First-principles data

1. GaRbCs2F6 (space group Fm-3m): TPSSh calculated width of the largest electronic gap close to EF 7.863 eV, calculated highest occupied to lowest unoccupied eigenvalue gap 7.863 eV
2. AlB2As3 (space group P3m1), Te substituting for As (next to 3 Al and 1 B), 1/27 substitution: HSE06 calculated width of the largest electronic gap close to EF 0.813 eV, calculated highest occupied to lowest unoccupied eigenvalue gap 0.000 eV
3. MoWAs2Br2 (space group P3m1): r2SCAN+D3(BJ) calculated width of the largest electronic gap close to EF 0.649 eV, calculated highest occupied to lowest unoccupied eigenvalue gap 0.649 eV
4. scandium(III) selenide (space group C2/m), Cl substituting for Se (site 1 of 2), 1/18 substitution: HSE06 calculated width of the largest electronic gap close to EF 1.504 eV, calculated highest occupied to lowest unoccupied eigenvalue gap 0.000 eV; vs expt.: undoped Sc2Se3 (Fddd): band gap = 2.13 eV
5. KRbBrI (space group P4/mmm), neutral I monovacancy, periodic cell with 32 atoms: HSE06 calculated width of the largest electronic gap close to EF 3.867 eV, calculated highest occupied to lowest unoccupied eigenvalue gap 0.504 eV, cell spin magnetic moment 1 μ_B, largest single-site spin moment (m_max) 0.009 μ_B
6. Ga4CaO7 (space group C2/c), B substituting for Ga (site 2 of 2), 1/16 substitution: LC-ωPBE calculated width of the largest electronic gap close to EF 10.16 eV, calculated highest occupied to lowest unoccupied eigenvalue gap 10.16 eV
7. ZnCd2Mg3Te6 (space group P-4m2), neutral Cd monovacancy, periodic cell with 48 atoms: HSE06 (remark: doubtful) calculated width of the largest electronic gap close to EF 2.162 eV, cell spin magnetic moment 0.000 μ_B, largest single-site spin moment (m_max) 0.001 μ_B
8. In2GeSiO7 (space group Cm), Sc substituting for In, 1/6 substitution: DD-RSH-CAM calculated width of the largest electronic gap close to EF 6.409 eV, calculated highest occupied to lowest unoccupied eigenvalue gap 6.409 eV
9. silver tricyanomethanide (space group Ima2), Cl substituting for N (site 2 of 2), 1/12 substitution: GW (G₀W₀@r2SCAN) calculated width of the largest electronic gap close to EF 3.840 eV, calculated highest occupied to lowest unoccupied eigenvalue gap 3.840 eV
10. wolframite indium niobate, Ag substituting for In, 1/4 substitution: MS2 calculated width of the largest electronic gap close to EF 2.004 eV, calculated highest occupied to lowest unoccupied eigenvalue gap 0.523 eV
11. zinc-blende BeSe (space group F-43m), Fe substituting for Be, 1 in 27: PBEsol (remark: doubtful) calculated width of the largest electronic gap close to EF 0.574 eV; vs expt.: undoped BeSe (F-43m): band gap = 4.0 eV
12. BaKSb (space group P31m): r²SCAN calculated width of the largest electronic gap close to EF 1.026 eV, calculated highest occupied to lowest unoccupied eigenvalue gap 1.026 eV
13. pyrite-type GeN2, Ni substituting for N, 1/16 substitution: evGW0@r2SCAN calculated width of the largest electronic gap close to EF 1.390 eV, calculated highest occupied to lowest unoccupied eigenvalue gap 1.390 eV
14. Tl2MoNaF6 (space group Fm-3m), In substituting for Tl, 1/6 substitution: HSE06 calculated width of the largest electronic gap close to EF 2.703 eV, calculated highest occupied to lowest unoccupied eigenvalue gap 2.703 eV, cell spin magnetic moment 9 μ_B, largest single-site spin moment (m_max) 1.988 μ_B
15. lithium arsenide (space group P6_3/mmc), neutral As monovacancy, periodic cell with 24 atoms: HSE06 calculated width of the largest electronic gap close to EF 0.765 eV, calculated highest occupied to lowest unoccupied eigenvalue gap 0.000 eV
16. ZnPd3O6 (space group Cmmm), neutral Pd monovacancy (4-fold site), periodic cell with 40 atoms: r2SCAN50 (remark: doubtful) calculated width of the largest electronic gap close to EF 3.404 eV